V_O–N complex near the a-Al2O3/a-InGaZnO4 interface, 6.6 Å into the amorphous InGaZnO4 from interface 2
functional: r2SCAN
remark: one site in one model; a metastable level in HSE06; the glass itself may hold the carrier; includes a wider rearrangement of the stack; the same calculation in HSE06 missed its lab check
Et − Ev (0/-1), a-InGaZnO4: 0.35 eV

C on O's site with added H near the interface of amorphous SiO2 on amorphous InGaZnO4, 1.2 Å into the amorphous SiO2 from interface 1
functional: r2SCAN
remark: one site in one model; one charge is only metastable; the passivant doesn't stay bonded at the defect; a nearby site is lower; a lower state of another sort isn't counted; includes a wider rearrangement of the stack; an unsure charge correction; its depth differs with its charge; the same calculation in HSE06 missed its lab check
Et − Ev (+3/+2), a-InGaZnO4: 2.27 eV

V_O–S complex near the a-HfO2/a-InGaZnO4 interface, 5.7 Å into the amorphous HfO2 from interface 1
functional: HSE06
remark: one site in one model; one charge is only metastable; the passivant doesn't stay bonded at the defect; includes a wider rearrangement of the stack; an unsure charge correction; its depth differs with its charge; this method missed its lab check
Et − Ev (+6/+5), a-InGaZnO4: 3.92 eV